When the As_N-Beᵢ associate in gallium nitride (charge +2, Cs symmetry, local vibrational mode: the highest of 7) is calculated with RPBE at r2SCAN's lattice (remark: may lie within the host's longitudinal optical band), the wave number within the harmonic approximation is 757 cm-1.

When [Au(NH₂OH)(H₂O)]⁺(aq) + NH₂OH(aq) ⇌ [Au(NH₂OH)₂]⁺(aq) + H₂O (ligand, in any protonation state: hydroxylamine) is calculated with DLPNO-CCSD(T)/CBS//B3LYP-D4 plus ωB97M-V/SMD solvation with no outer waters (remark: the same calculation in ωB97M-V/SMD missed its lab check; the method's mean absolute error on like measurements is 9.5 log units), the base-10 logarithm of the binding constant K at 25 °C is 10.0.

We ran rev-vdW-DF2 on bond cleavage in adsorbed CH₂N yielding CH₂* + N* on the Mo/Si termination of tetragonal MoSi₂(110) (remark: this method missed its lab check) and found that its activation energy from the adsorbed reactant is 1.38 eV.

When an Auᵢ center in cubic strontium titanate (under the most favourable growth conditions for the dopant, Δμ_Au = 0 eV relative to the elemental phase) is calculated with r2SCAN with HSE06 band edges (remark: a lower state may be missing; not checked against measurements), the defect formation energy at the valence band maximum (q = +3) is -0.05 eV, the defect formation energy at the valence band maximum (q = +2) is 2.10 eV and the defect formation energy at the valence band maximum (q = +1) is 3.95 eV.

When an O atom (bonded to 1 In, 1 Ga and 1 Zn at 1.90 to 2.15 Å) in amorphous oxide with a metal composition of In:Ga:Zn = 2:3:1 (quenched, defect-free, sample ID 3) is calculated with HSE06 on r2SCAN geometries (remark: such values missed their lab check; a learned potential made the glass), the C_Q(¹⁷O) is 3.04 MHz.

When gaseous AlMe(NEtMe) (name: (ethylmethylamido)(methyl)aluminium) is calculated with G0W0@ωB97X-D3(BJ)//ωB97X-D3(BJ) (remark: not checked against measurements), the vertical ionization energy from occupied level 7 (counted from the HOMO, degenerate levels as one) is 13.0 eV, the vertical ionization energy from occupied level 8 (counted from the HOMO, degenerate levels as one) is 13.8 eV, the vertical ionization energy from occupied level 9 (counted from the HOMO, degenerate levels as one) is 14.2 eV, the vertical ionization energy from occupied level 10 (counted from the HOMO, degenerate levels as one) is 14.7 eV, the vertical ionization energy from occupied level 11 (counted from the HOMO, degenerate levels as one) is 15.6 eV and the vertical ionization energy from occupied level 12 (counted from the HOMO, degenerate levels as one) is 16.3 eV.

We ran optB88-vdW//rev-vdW-DF2 on CH₃CH₂OH(ads) → CH₂CH₂OH(ads) + H(ads) on MeCp-covered Ru(0001) (1.9 MeCp/nm²) (supercell area of 1.59 nm²) (remark: the same calculation in rev-vdW-DF2 missed its lab check on clean surfaces' barriers) and found that its activation energy from the adsorbed reactant is 1.03 eV and its transition-state energy relative to the separately adsorbed products is 1.06 eV.

When the aqueous cleavage of the Ti-O bond of Ti(OH)3-OTi(OH)3 (a cluster model of TiO2) by water (1 further explicit water, in pure water, hydrolysis) is calculated with PBE0-D3(BJ)/SMD//B3LYP-D4 (remark: this method missed its lab check; the change with temperature is unreliable; the metal has fewer neighbors than in many solids, so may react far more easily than its film; the metal may hold too few waters; ωB97M-V's barriers on metals are below measured ones; forms with a further bridge, which can be much lower, were left out), the log10 of the per-bond transition state theory rate in s⁻¹ at 80 °C in pure H2O is 4.2 and the log10 of the per-bond transition state theory rate in s⁻¹ at 160 °C in pure H2O is 4.3.

When an O atom (bonded to 1 In and 3 Zn; 2.25 Å from the defect) at interstitial H (charge +1; as a hydroxyl; nearest metals Zn at 2.5 Å, Zn at 2.6 Å, Zn at 2.6 Å, Zn at 2.7 Å and Zn at 2.9 Å) in amorphous oxide of In and Zn in the atomic ratio 1:2 is calculated with HSE06 on r2SCAN geometries (remark: such values missed their lab check; a learned potential made the glass; the sign means little, as η is near 1), the C_Q(¹⁷O) is 2.29 MHz.

We ran HSE06 on r2SCAN geometries on an H atom (neighbours In at 1.86 Å (which has 4 O), In at 2.14 Å (5 O); nearest O at 2.56 and 2.70 Å) at an O vacancy with one H 2.6 Å away (charge 0; as H on metal; the missing O was bonded to 2 In and 1 Ga; the metals nearest to the vacant site are Ga at 1.9 Å, In at 2.3 Å, In at 2.3 Å, Ga at 3.0 Å and In at 3.4 Å) in amorphous oxide of In and Ga in the atomic ratio 3:1 (remark: not checked against measurements; a learned potential made the glass; this form is never the stable one in HSE06) and found that its isotropic hyperfine constant A_iso of ¹H is 78.8 MHz, its smallest-magnitude eigenvalue of the ¹H hyperfine matrix is 76.7 MHz, its principal ¹H hyperfine coupling constant of intermediate magnitude is 77.2 MHz and its ¹H hyperfine coupling tensor principal component (largest in magnitude) is 82.6 MHz.

We ran r2SCAN on the (100) surface of CuAl2 (I4/mcm) (C16 structure, 18.0 Å slab, relaxed in the 1×1 cell, a cut that shares one atomic plane's atoms between the two sides, with Al outermost on both sides, on one of the slab's two faces, for the Al atom 1.58 Å below the outermost atom) and found that its z − z_bulk (z along the outward surface normal) is -0.01 Å, its lateral atomic relaxation from the bulk-truncated position is 0.06 Å, its Bader charge is 1.22 e and its d_min(Al-Cu) is 2.475 Å.

We ran HSE06 ΔSCF on an O atom (bonded to 4 Hf at 2.05 to 2.64 Å; 3.0 Å from the defect's centre; 5.6 Å into the amorphous HfO2 from the other interface) at an O vacancy with added F (charge +1; 5.5 Å into the amorphous HfO2 from the interface) in a stack of bilayer of a-HfO₂ on top of a-In₂O₃ (remark: atoms' shifts narrowly missed their lab check; one small model of the interface; includes this model's interface dipole) and found that its O 1s BE shift (reference: mean peak position inside the amorphous In₂O₃, defect absent) is 0.20 eV.